amorphous InGaZnO4 generated with a cooling rate of 270 K/ps, Ga atom (bonded to 4 O; 3.13 Å from the defect) at interstitial H (charge +1; as a hydroxyl; nearest metals Ga at 2.4 Å, In at 2.6 Å, In at 2.8 Å, Zn at 2.9 Å and Ga at 3.1 Å) by LAK on r2SCAN geometries (remark: such values missed their lab check; a learned potential made the glass) -> ⁷¹Ga NMR quadrupolar coupling parameter C_Q 28.9 MHz